First-principles data

bare amorphous InGaZnO4, B atom (in a molecule with no bond to the surface; bonded to 4 H and B; one of 2 alike) of intact adsorbed B2H6, coverage 0.86 per nm²
functional: HSE06 ΔSCF on r²SCAN+rVV10 geometries
remark: its lab check passed, but had no case like this; one small patch, and a learned potential made the glass; at best metastable, as a reacted form is lower
B 1s binding energy (referenced to the vacuum level of the adsorbate-free surface, calibrated to one measured line): 196.42 eV

surface-chlorinated monoclinic HfO2(-111) (Cl coverage: 9.2 atoms/nm²), reaction Hf* + 4 Cl* + 3 HI(g) → Hf vacancy + HfClI3(g) + 3 HCl(g) at a top Hf atom (originally bonded to 4 O and 3 Cl), surface unit cell of 1.31 nm²
functional: HSE06-D3(BJ)//r²SCAN+rVV10
remark: r2SCAN+rVV10 missed its lab check on which materials etch; includes the strain of a crowded layer; may include a rearrangement of the surface
overall reaction energy per atom removed: 2.13 eV

O* on Mo(321)
functional: rev-vdW-DF2
closest O(ads)–Mo(surf) contact: 2.02 Å

non-crystalline Ga-Zn oxide of metal composition Ga:Zn = 5:1, O atom (bonded to 3 Ga and 1 Zn; 3.35 Å from the defect) at interstitial H (charge -1; as a hydroxyl; nearest metals Ga at 2.3 Å, Ga at 2.4 Å, Ga at 2.4 Å, Ga at 2.9 Å and Ga at 3.0 Å)
functional: r²SCAN
remark: such values missed their lab check; a learned potential made the glass; metals trap two of the electrons, and in HSE06 such forms are almost never as stable as charge +1
¹⁷O C_Q: 4.58 MHz
electric field gradient asymmetry parameter: 0.66

Al on Si's site in a stack of amorphous SiO2 between TiN(001) electrodes with 1.7 more O per nm², 2.1 Å from the electrode's outer plane at interface 1, at a site bonded to 1 N + 3 O, 8.6×10¹³ per cm²
functional: LAK
remark: one site in one model
number of electrons the electrode gains from the defect, from Bader analysis: -0.59
net atomic charge of Al from Bader analysis: 2.57 e

polar orthorhombic Hf0.5Zr0.5O2 (space group 29) with a cation-site Ti fraction of 6.25%, ε = -1% (biaxial), (001) film, Hf15Zr15Ti2O64 SQS supercell, uniform P reversal, oxygen moving across the cation planes via a Pbcm structure
functional: r²SCAN+rVV10
remark: not checked against measurements
ferroelectric switching energy barrier: 131.6 meV per formula unit
energy difference between the reversed and initial states at fixed dopant positions: 0.4 meV per formula unit
c-axis spontaneous polarization, half the polarization change on switching: 66.7 μC/cm2

gas-phase reaction Al(iPr-amd)(C2H5)2 → AlH(iPr-amd)(C2H5) + C2H4, iPr-amd: N,N'-diisopropylacetamidinate
functional: PBE0-D3(BJ)
ν‡ (magnitude of the imaginary frequency): 648 cm-1
d(C–H) at the transition state for the bond being cleaved: 1.622 Å
d(Al–C) at the transition state for the bond being cleaved: 2.25 Å
TS Al···H distance (bond formation): 1.681 Å

a-In–Ga–Zn–O with cation ratio In:Ga:Zn = 2:1:2, O atom (neighbours Zn at 1.99 Å (which has 3 O), Zn at 2.00 Å (4 O), Zn at 2.01 Å (5 O), In at 2.27 Å (5 O); 2.97 Å from the defect) at an O vacancy holding one H (charge -1; as H on metal; the missing O was bonded to 1 In, 1 Ga and 1 Zn; nearest metals Ga at 1.9 Å, Zn at 1.9 Å, In at 2.2 Å, In at 3.5 Å and Ga at 3.5 Å)
functional: LAK ΔSCF on r²SCAN geometries
remark: not checked against measurements; a learned potential made the glass; it may ionize in a larger cell; metals trap two of the electrons, and in HSE06 such forms are almost never as stable as charge +1; without the cell's charged background, about 0.2 eV higher per unit of positive charge
E_B(O 1s) − ⟨E_B(O 1s, defect-free film)⟩: -0.16 eV